Formula	Symmetry	Case	Method	Remark	Result
Ru3Si	P4/mmm	-	r2SCAN	-	total magnetic moment per atom 0.0 μ_B/atom
Ti6NH	No. 163	-	r2SCAN	-	shear modulus 55 GPa; elastic modulus (E) 147 GPa
ZrErSbO5	No. 99	-	r²SCAN+rVV10	4f moments left out	total magnetic moment per atom 0.0 μ_B/atom
LaF	P321	-	r2SCAN	-	maximum on-site magnetic moment 0.17 Bohr magnetons; magnetization 0.00 T; absolute spin polarisation at the Fermi level 13 %; energy of the lowest non-ferromagnetic order relative to the ferromagnetic state 5 meV per magnetic atom
MgTa	P4/nmm	-	r2SCAN	-	ΔHf 0.0 eV/atom
AgAuO2	P21/c	-	the learned potential PET-MAD, at its own relaxed structure and not DFT's	-	equilibrium volume predicted by a machine-learned interatomic potential 14.40 Å³/atom; MLIP formation energy (MLIP-relaxed structures) -0.210 eV/atom; machine-learned force field energy above the hull of competing phases at MLFF-optimised geometries -43 meV per atom
SnZnV6	No. 25	-	r2SCAN	-	ΔHf 0.0 eV/atom
PdTe2O5	No. 15	-	G0W0 with the Bethe-Salpeter equation (from r²SCAN)	-	lowest G₀W₀-BSE excitation energy at Q = 0 1.65 eV
Al2Be3C3	No. 160	-	HSE06	-	theoretical E_gap 2.2 eV
In2RuO5	Cc	-	r2SCAN	-	ΔHf -1.5 eV/atom
AlLiB4C4	No. 64	-	r2SCAN	-	total magnetic moment per atom 0.0 μ_B/atom
Sb2B9N9HBr3	No. 5	(103) surface plane	r²SCAN+rVV10	perhaps lowered by a distortion	surface energy per unit area 0.1 J/m2
Ta2AlCaO6	No. 47	-	r²SCANh	-	ΔHf -3.0 eV/atom
Ca2NiZn2P3	P63/mmc	-	r2SCAN	-	K0 81 GPa
Y2Ti3B2	P21/c	-	r2SCAN	-	ΔHf -0.5 eV/atom
Cr2Se2IBr	No. 44	-	HSE06	-	theoretical minimum direct band gap 1.82 eV